* reaction 2 Ni(CO)4(g) + 3/2 [Al(CH3)3]2(g) → Ni2Al3(s) + 9/2 C2H6(g) + 8 CO(g): ωB97M-V with measured sublimation enthalpies and rev-vdW-DF2's formation energy of the solid (remark: this method missed its lab check) ΔH_rxn(298 K) -2.10 eV
* reaction W(C6H6)2(g) + 6 H2O2(g) → W(s) + C6H6(g) + 6 CO2(g) + 9 H2(g): ωB97M(2) with measured sublimation enthalpies (remark: the same calculation in ωB97M-V missed its lab check) ΔH_rxn(298 K) -18.69 eV
* reaction Ir(C2H4)2(acac)(g) → Ir(s) + 2 CH2CO(g) + 2 C2H4(g) + 1/2 C2H2(g) + H2(g), acac: acetylacetonate: CCSD(T) with measured sublimation enthalpies ΔH_rxn(298 K) 3.93 eV
* the reaction CoCp(CO)2(g) + 1/2 CH3OH(g) → Co(s) + CpH(g) + 1/2 HCHO(g) + 2 CO(g): ωB97M(2) with measured sublimation enthalpies (remark: the same calculation in ωB97M-V missed its lab check) ΔH_rxn(298 K) 3.46 eV
* conversion of MoF6(g) and 21/2 SiH2Cl2(g) into MoSi2(s), 3/2 SiF4(g), 7 SiHCl3(g) and 7 H2(g): ωB97M(2) with measured sublimation enthalpies and rev-vdW-DF2's formation energy of the solid (remark: the same calculation in ωB97M-V missed its lab check) ΔH_rxn(298 K) -10.29 eV